RuH(PF₃)₂* on CsCl-structured RuSi(110), Ru/Si-terminated, precovered with 12.3 Si nm⁻², 0.97 nm² cell / rev-vdW-DF2 (remark: the surface itself rearranges) / shortest Ru–Si bond length between adsorbate and surface 2.40 angstrom / shortest adsorbate-surface Ru-Ru bond length 3.13 angstrom / shortest H–Si bond length between adsorbate and surface 1.90 angstrom / maximum Ru-P bond length within the adsorbate 2.21 angstrom / maximum F-P bond length within the adsorbate 1.59 angstrom / Ru–H bond distance in the adsorbate 1.70 angstrom